First-principles data

DFT (r2SCAN) gives trigonal Sc₂Hf₃Ir₃Cu₂Sn₂Sb₃ in #156 a formation enthalpy of -0.83 eV/atom.

r²SCAN+rVV10 predicts that hexagonal CsTi₈Sb₉ in #187 has a formation enthalpy of -0.56 eV/atom.

DFT (r2SCAN) gives RaSi5PN9 in Cm a formation enthalpy of -1.22 eV/atom.

hybrid DFT (HSE06) predicts that orthorhombic CaMg₅MnO₈ in #71 has a formation enthalpy of -2.59 eV/atom.

DFT (r2SCAN) predicts that orthorhombic Ba₂GeSiN₄ in #36 has a formation enthalpy of -0.74 eV/atom.

DFT (r2SCAN) predicts that tetragonal MoMn₇As₄ in #99 has a formation enthalpy of -0.29 eV/atom.

DFT (r2SCAN) predicts that ScTl2B in R-3m (no spin) has a formation enthalpy of -0.34 eV/atom.

DFT (r2SCAN) predicts that LaCeO2 in P-4m2 has a formation enthalpy of -2.90 eV/atom.